Calculated properties

Formula & Space group & Case & Method & Remark & Result \\
\hline
Ba$_2$HgO$_2$Br$_2$ & C2/m & under uniaxial strain of -1.2% in the [001] direction & DFT-r2SCAN & without LO-TO splitting & highest phonon wavenumber at q = 0 (without LO–TO splitting) 579 cm⁻¹ \\
NiSc$_2$S$_4$ & C2/m & - & r2SCAN+rVV10 & not the ground state & formation energy from the elements -1.68 eV/atom \\